orthorhombic Gd-Lu-Ti-Ir compound GdLuTi₄Ir₄ (space group No. 65) by PBEsol → density of states within about 0.4 eV of the Fermi energy 0.919 states/eV per atom, spin polarization near EF -6.18 %, Hill shear modulus 35.96 GPa, Young's modulus E in the Hill approximation 100.3 GPa, max. Γ phonon freq. (computed cell) 348.6 1/cm, largest on-site spin moment 7.101 μB
Fe6Pt3PdNi2 (space group P4/mmm), Co substituting for Fe (site 1 of 3), 16.7% Co by HSE06 → density of states within about 0.4 eV of the Fermi energy 0.456 states/eV per atom, spin polarization near EF -53.57 %, net spin magnetisation per cell 20.82 μB, largest on-site spin moment 3.403 μB
HfZrPtTe6 (space group P3m1), neutral Te vacancy (site 4 of 6), 36-atom cell by optB88-vdW → density of states within about 0.4 eV of the Fermi energy 0.334 states/eV per atom
Nb2Ni3 (space group C2/m) by PBEsol → density of states within about 0.4 eV of the Fermi energy 0.999 states/eV per atom
rhombohedral CS₄Sc₈ (space group No. 166), neutral Ar interstitial defect (Arᵢ), 26-atom cell by HSE06 → density of states within about 0.4 eV of the Fermi energy 0.414 states/eV per atom
trigonal Hf₂S₄Se₂Ta (space group No. 156), Y-for-Ta substitution (Y_Ta), 1 in 4 by r2SCAN+rVV10 → density of states within about 0.4 eV of the Fermi energy 0.190 states/eV per atom
orthorhombic zirconium indium antimonide (ZrInSb₂) (space group No. 38), Y-for-Zr substitution (Y_Zr), 1 in 6 by LDA → density of states within about 0.4 eV of the Fermi energy 0.408 states/eV per atom
Ag8Sn3 (space group C2/m) by PBEsol → density of states within about 0.4 eV of the Fermi energy 0.306 states/eV per atom
monoclinic Al₉Cr₁₆Si₂ (space group No. 12), close pair by HSE06 → density of states within about 0.4 eV of the Fermi energy 0.425 states/eV per atom
Pt3Cu2Al3 (space group P4mm), neutral H interstitial, 32-atom cell by r2SCAN → density of states within about 0.4 eV of the Fermi energy 0.333 states/eV per atom
Ni3Ag3Sn2 (space group Pmm2), neutral Ni-on-Sn antisite (site 2 of 2), 32-atom cell by HSE06 → density of states within about 0.4 eV of the Fermi energy 0.418 states/eV per atom
rock-salt InAs (space group Fm-3m), Si substituting for As, 3.7% Si by TASK → density of states within about 0.4 eV of the Fermi energy 0.458 states/eV per atom
A-site-ordered spinel Cr₄CuInS₈, As-for-S substitution (As_S) (next to 3 Cr and 1 In), 1 in 16 by PBEsol (remark: doubtful: the moment doesn't fit the electron count, so bands are partly filled on this k-mesh) → density of states within about 0.4 eV of the Fermi energy 0.247 states/eV per atom, spin polarization near EF 66.66 %, net spin magnetisation per cell 22.74 μB, largest on-site spin moment 2.756 μB
Mn3Fe6Pt2Pd (space group Pmm2), Al substituting for Pt (next to 6 Fe, 6 Mn, 1 Pd and 1 Pt), 1 in 4 by MGGAC → density of states within about 0.4 eV of the Fermi energy 0.658 states/eV per atom, spin polarization near EF -55.97 %, net spin magnetisation per cell 58.83 μB, largest on-site spin moment 3.847 μB
tetragonal barium palladium copper phosphide (BaPdCu₅P₂) (space group No. 123), neutral P vacancy (V_P), 36-atom cell by TM → density of states within about 0.4 eV of the Fermi energy 0.351 states/eV per atom
tetragonal W-Pt-In compound WPt₆In (space group No. 123), neutral Pt vacancy (V_Pt) (next to 4 In and 8 Pt), 32-atom cell by r2SCAN → density of states within about 0.4 eV of the Fermi energy 0.609 states/eV per atom
covellite CuS (space group P63/mmc), neutral Cu vacancy (3-fold site), 36-atom cell by HSE12s → density of states within about 0.4 eV of the Fermi energy 0.300 states/eV per atom
AlB2-type manganese diboride, Sn-for-Mn substitution (Sn_Mn), 1 in 8 by PBEsol → density of states within about 0.4 eV of the Fermi energy 0.398 states/eV per atom, spin polarization near EF -1.35 %, net spin magnetisation per cell 3.751 μB, largest on-site spin moment 2.384 μB
hexagonal Ba-Pd-Ag compound BaPdAg (space group No. 187) by r2SCAN → density of states within about 0.4 eV of the Fermi energy 0.346 states/eV per atom
rhombohedral Sr-Mg-Y-Au compound SrMg₂YAu₄ (space group No. 166) by r2SCAN+SOC → density of states within about 0.4 eV of the Fermi energy 0.452 states/eV per atom
tetragonal Ba₂Bi₅Ge (space group No. 107), neutral Bi vacancy (V_Bi) (12-fold site), 32-atom cell by AM05 → density of states within about 0.4 eV of the Fermi energy 0.503 states/eV per atom
L12 Ni3Fe (space group Pm-3m), Re substituting for Ni, 1 in 24 by mTASK → density of states within about 0.4 eV of the Fermi energy 0.564 states/eV per atom, spin polarization near EF -37.40 %, largest on-site spin moment 3.356 μB
Ti3Mo2Si3C8 (space group P3m1), Al substituting for Si (site 1 of 3), 8.33% Al by mBEEF → density of states within about 0.4 eV of the Fermi energy 0.326 states/eV per atom
tetragonal Sc-Ru-Ag compound Sc₃RuAg₂ (space group No. 123), neutral Sc vacancy (V_Sc) (14-fold site), 24-atom cell by SG4 → density of states within about 0.4 eV of the Fermi energy 0.636 states/eV per atom
trigonal titanium manganese germanide (Ti₉MnGe₇) (space group No. 162), far pair by optPBE-vdW → density of states within about 0.4 eV of the Fermi energy 0.723 states/eV per atom, spin polarization near EF 1.98 %, net spin magnetisation per cell 3.527 μB, largest on-site spin moment 2.039 μB
GaAlNAs (space group P2221), Se substituting for As, 1 in 8 by MS-PBEl → density of states within about 0.4 eV of the Fermi energy 0.069 states/eV per atom
tetragonal Ru-Ni-Cu compound Ru₂NiCu (space group No. 123), Li-for-Cu substitution (Li_Cu), 1 in 9 by HSE06 → density of states within about 0.4 eV of the Fermi energy 0.770 states/eV per atom
cubic Yb-Pt-Bi compound YbPtBi (space group No. 216), Pd-for-Pt substitution (Pd_Pt), 1 in 16 by r2SCAN → density of states within about 0.4 eV of the Fermi energy 5.650 states/eV per atom
Pd2SeS3 (space group P21), Te substituting for Se, 1 in 4 by HSE06 → density of states within about 0.4 eV of the Fermi energy 0.023 states/eV per atom
trigonal cobalt aluminum silicide (Co₂AlSi₂) (space group No. 164), As-for-Co substitution (As_Co), 8.33% As by MS-PBEl → density of states within about 0.4 eV of the Fermi energy 0.276 states/eV per atom
rock-salt indium(III) phosphide, As-for-P substitution (As_P), 1 in 27 by optB88-vdW (remark: doubtful) → density of states within about 0.4 eV of the Fermi energy 0.433 states/eV per atom
WC-type molybdenum mononitride (space group No. 187), Zn-for-Mo substitution (Zn_Mo), 12.5% Zn by r2SCAN+D3(BJ) → density of states within about 0.4 eV of the Fermi energy 0.411 states/eV per atom